r2SCAN on r2SCAN+rVV10 geometries run on non-crystalline HfO2 carrying 6.7 OH per nm² of surface, C atom (in C8H25N4Zr; bonded to 3 H and N; one of 8 alike) of reacted Zr(NMe2)4 (turned into C8H25N4Zr (with H from the slab, on Hf and O)), surface coverage 0.84 nm⁻² (remark: one small patch, and a learned potential made the glass; other products may be lower) finished: C Bader charge (ground state) = 0.41 e, atoms-in-molecules (AIM) charge on C with the core vacancy present and its charge counted = -0.74 e, number of electrons gained by the adsorbate on core-hole formation from Bader analysis, which overestimates the charge transfer = 0.12, initial-state ΔBE(C 1s) range across like atoms (max − min) = 0.57 eV
r2SCAN on r2SCAN+rVV10 geometries run on Mo(110), with half a layer of O in threefold hollows (2×1), C atom (bonded to H, C and N; one of 2 alike) of intact adsorbed imidazole, coverage 0.89 per nm² (remark: at best metastable, as a reacted form is lower) finished: C Bader charge (ground state) = 0.43 e, atoms-in-molecules (AIM) charge on C with the core vacancy present and its charge counted = -0.82 e, number of electrons gained by the adsorbate on core-hole formation from Bader analysis, which overestimates the charge transfer = 0.63, initial-state ΔBE(C 1s) range across like atoms (max − min) = 0.32 eV
r2SCAN on r2SCAN+rVV10 geometries run on α-cristobalite SiO2(101) with 4.9 single silanols per nm², C atom (in a molecule with no bond to the surface; bonded to 3 F and C) of intact adsorbed CF3COOH, coverage 0.61 per nm² finished: C Bader charge (ground state) = 1.91 e, atoms-in-molecules (AIM) charge on C with the core vacancy present and its charge counted = 0.94 e, number of electrons gained by the adsorbate on core-hole formation from Bader analysis, which overestimates the charge transfer = 0.07
r2SCAN on r2SCAN+rVV10 geometries run on (111) surface of iridium with 25% of its fcc hollows occupied by oxygen in a 2×2 superstructure, C atom (bonded to O and Co, and to Ir of the surface) of intact adsorbed CoCp(CO)2, surface coverage 0.98 nm⁻² (remark: partly dissociated, with a bond stretched by over 18%; at best metastable, as a reacted form is lower; a bond of the surface opens) finished: C Bader charge (ground state) = 0.89 e, atoms-in-molecules (AIM) charge on C with the core vacancy present and its charge counted = 0.20 e, number of electrons gained by the adsorbate on core-hole formation from Bader analysis, which overestimates the charge transfer = 1.04
r2SCAN on r2SCAN+rVV10 geometries run on β-Si3N4(0001) with 6.0 F and 6.0 NH per nm², C atom (in CH3; bonded to 3 H, and to Si of the surface) of reacted AlMe2(OiPr) (split into C4H10AlFO (with F from the slab, on F) and CH3 (on Si)), surface coverage 0.67 nm⁻² (remark: other products may be lower) finished: C Bader charge (ground state) = -0.80 e, atoms-in-molecules (AIM) charge on C with the core vacancy present and its charge counted = -1.43 e, number of electrons gained by the adsorbate on core-hole formation from Bader analysis, which overestimates the charge transfer = 0.22
r2SCAN on r2SCAN+rVV10 geometries run on hydroxylated α-Al2O3(0001), with 15.3 bridging OH per nm², C atom (bonded to 3 H and C; one of 2 alike) of intact adsorbed AlMe2(OiPr), coverage 0.73 per nm² finished: C Bader charge (ground state) = 0.01 e, atoms-in-molecules (AIM) charge on C with the core vacancy present and its charge counted = -1.08 e, number of electrons gained by the adsorbate on core-hole formation from Bader analysis, which overestimates the charge transfer = 0.06
r2SCAN on r2SCAN+rVV10 geometries run on H-covered Si(100)-p(2×1) with all dimers doubly occupied (one H per dimer Si), C atom (in C11H21O2; bonded to H and 2 C) of reacted 2,2,6,6-tetramethyl-3,5-heptanedione (enol) (turned into C11H21O2 (with H from the slab, on Si)), surface coverage 0.42 nm⁻² (remark: other products may be lower) finished: C Bader charge (ground state) = 0.19 e, atoms-in-molecules (AIM) charge on C with the core vacancy present and its charge counted = -1.25 e, number of electrons gained by the adsorbate on core-hole formation from Bader analysis, which overestimates the charge transfer = 0.11
r2SCAN on r2SCAN+rVV10 geometries run on Ru(0001)-(2×2) with 0.25 ML of O in hcp sites, C atom (bonded to H and 2 C; one of 4 alike) of intact adsorbed benzotriazole, surface coverage 0.99 nm⁻² finished: C Bader charge (ground state) = 0.07 e, atoms-in-molecules (AIM) charge on C with the core vacancy present and its charge counted = -1.25 e, number of electrons gained by the adsorbate on core-hole formation from Bader analysis, which overestimates the charge transfer = 0.85, initial-state ΔBE(C 1s) range across like atoms (max − min) = 0.28 eV
r2SCAN on r2SCAN+rVV10 geometries run on pristine TiN(100), C atom (in C5H9O2; bonded to 3 H and C; one of 3 alike) of reacted tBuCOOH (split into C5H9O2 (on Ti) and H (on Ti)), surface coverage 0.86 nm⁻² (remark: other products may be lower) finished: C Bader charge (ground state) = -0.05 e, initial-state ΔBE(C 1s) range across like atoms (max − min) = 0.26 eV
DFT-r2SCAN run on 4H-SiC, (N_i–N_i) defect complex, 4H polytype, 0 charge state, C site with 4 Si neighbors at 1.89 Å finished: net atomic charge from Bader analysis for one C atom 1.0 Å from the center of the defect = -0.62 e, net atomic charge from Bader analysis for one Si atom 1.3 Å from the center of the defect = 2.92 e, net atomic charge from Bader analysis for one Si atom 2.3 Å from the center of the defect = 2.74 e, net atomic charge from Bader analysis for one C atom 2.5 Å from the center of the defect = -1.63 e, net atomic charge from Bader analysis for one C atom 2.6 Å from the center of the defect = -2.79 e, net atomic charge from Bader analysis for one Si atom 2.6 Å from the center of the defect = 2.75 e
r2SCAN on r2SCAN+rVV10 geometries run on (100)-oriented Si0.5Ge0.5 with a bare surface (tilted dimers, p(2×2) superstructure), C atom (in C2H5; bonded to 3 H and C) of reacted AlEt3 (split into C4H10Al (on Ge) and C2H5 (on Si)), surface coverage 0.82 nm⁻² (remark: one random arrangement of the alloy; other products may be lower) finished: C Bader charge (ground state) = -0.01 e, atoms-in-molecules (AIM) charge on C with the core vacancy present and its charge counted = -1.12 e, number of electrons gained by the adsorbate on core-hole formation from Bader analysis, which overestimates the charge transfer = 0.18
r2SCAN on r2SCAN+rVV10 geometries run on bare amorphous InGaZnO4, C atom (bonded to 3 H and N; C-N 1.47 Å) of intact adsorbed (3-dimethylaminopropyl)dimethylindium, coverage 0.86 per nm² (remark: one small patch, and a learned potential made the glass; partly dissociated, with a bond stretched by over 18%; at best metastable, as a reacted form is lower) finished: C Bader charge (ground state) = 0.25 e, atoms-in-molecules (AIM) charge on C with the core vacancy present and its charge counted = -0.80 e, number of electrons gained by the adsorbate on core-hole formation from Bader analysis, which overestimates the charge transfer = 0.13
r2SCAN on r2SCAN+rVV10 geometries run on CoSi2(111) (bare, Si-Co-Si termination), C atom (bonded to H, 2 C and Co; one of 5 alike) of intact adsorbed CoCp(CO)2, surface coverage 0.91 nm⁻² (remark: partly dissociated, with a bond stretched by over 18%) finished: C Bader charge (ground state) = -0.12 e, atoms-in-molecules (AIM) charge on C with the core vacancy present and its charge counted = -1.25 e, number of electrons gained by the adsorbate on core-hole formation from Bader analysis, which overestimates the charge transfer = 0.76, initial-state ΔBE(C 1s) range across like atoms (max − min) = 0.33 eV
DFT-r2SCAN run on Nb in Im-3m, vacancy-trapped carbon, C in 6-fold Nb coordination finished: QTAIM atomic charge q(C) = -1.81 e, Bader atomic volume of carbon = 10.8 Å3
r2SCAN on r2SCAN+rVV10 geometries run on bare MgO(100), C atom (bonded to 3 H and N; one of 6 alike) of intact adsorbed ZrCp(NMe2)3, coverage 0.71 per nm² (remark: a bond of the surface opens) finished: C Bader charge (ground state) = 0.31 e, atoms-in-molecules (AIM) charge on C with the core vacancy present and its charge counted = -0.78 e, number of electrons gained by the adsorbate on core-hole formation from Bader analysis, which overestimates the charge transfer = 0.14, initial-state ΔBE(C 1s) range across like atoms (max − min) = 0.21 eV
r2SCAN on r2SCAN+rVV10 geometries run on gaseous tetraethoxozirconium (Zr(OEt)4), C atom (bonded to 3 H and C; one of 4 alike), single molecule in vacuum finished: C Bader charge (ground state) = -0.01 e, atoms-in-molecules (AIM) charge on C with the core vacancy present and its charge counted = -1.11 e
r2SCAN on r2SCAN+rVV10 geometries run on clean h-La2O3(0001) surface, C atom (in C3H9Si; bonded to 3 H and Si, and to La of the surface) of the adsorbed product of the step SiMe3(NMe2) → SiMe3* + NMe2*, surface coverage 0.83 nm⁻² (remark: the product may have lower forms; a little less sure, as it converged slowly) finished: atoms-in-molecules (AIM) charge on C with the core vacancy present and its charge counted = -1.44 e, number of electrons gained by the adsorbate on core-hole formation from Bader analysis, which overestimates the charge transfer = 0.14
r2SCAN on r2SCAN+rVV10 geometries run on bare NiSi(010), in the setting Pnma, whose b is the shortest axis, C atom (bonded to 3 H and Si; one of 3 alike) of intact adsorbed SiMe3(NMe2), coverage 0.89 per nm² (remark: the thin slab distorts; the surface is metastable, as it has a lower form) finished: C Bader charge (ground state) = -0.82 e, atoms-in-molecules (AIM) charge on C with the core vacancy present and its charge counted = -1.46 e, number of electrons gained by the adsorbate on core-hole formation from Bader analysis, which overestimates the charge transfer = 0.36, initial-state ΔBE(C 1s) range across like atoms (max − min) = 0.32 eV
r2SCAN on r2SCAN+rVV10 geometries run on bare (001) surface of C54-TiSi2, C atom (bonded to 3 H and N; one of 2 alike) of intact adsorbed HNMe2, surface coverage 0.64 nm⁻² (remark: the thin slab distorts; the surface is metastable, as it has a lower form) finished: C Bader charge (ground state) = 0.27 e, atoms-in-molecules (AIM) charge on C with the core vacancy present and its charge counted = -0.82 e, number of electrons gained by the adsorbate on core-hole formation from Bader analysis, which overestimates the charge transfer = 0.33, initial-state ΔBE(C 1s) range across like atoms (max − min) = 0.08 eV
r2SCAN on r2SCAN+rVV10 geometries run on gaseous diethyl ether (Et2O), C atom (bonded to 2 H, O and C; one of 2 alike), isolated molecule finished: C Bader charge (ground state) = 0.52 e, atoms-in-molecules (AIM) charge on C with the core vacancy present and its charge counted = -0.58 e
r2SCAN on r2SCAN+rVV10 geometries run on bare, distorted (100) surface of cubic TaN, C atom (in C3H5O2; bonded to 3 H and C) of reacted EtCOOH (split into C3H5O2 (on Ta) and H (on Ta)), surface coverage 0.65 nm⁻² (remark: the thin slab distorts; the surface is metastable, as it has a lower form; other products may be lower; the hole is probably overscreened in this small cell; a charge-transfer final state, so the main line may lie higher) finished: atoms-in-molecules (AIM) charge on C with the core vacancy present and its charge counted = -1.15 e, number of electrons gained by the adsorbate on core-hole formation from Bader analysis, which overestimates the charge transfer = 0.54
r2SCAN on r2SCAN+rVV10 geometries run on gaseous phenol, C atom (bonded to H and 2 C; the 3rd highest in binding energy of 3 such), single molecule in vacuum finished: C Bader charge (ground state) = 0.07 e, atoms-in-molecules (AIM) charge on C with the core vacancy present and its charge counted = -1.26 e